Calculated properties

When W migration by the interstitial mechanism in Mo2C (Pbcn) (axes a < c < b) is calculated with RPBE on r2SCAN geometries (remark: not checked against measurements), the energy of the true interstitial above the lowest form, where it takes a host atom's site is 0.30 eV.

We ran PBEsol on r2SCAN geometries on interstitial tungsten diffusion in tetragonal dimolybdenum nitride (I4$_{1}$/amd) (remark: not checked against measurements; the host's order may not be its lowest; the perfect host can distort, which makes this less sure; a lower, rearranged form of the interstitial may be missing) and found that its energy of the true interstitial above the lowest form, where it takes a host atom's site is 0.30 eV.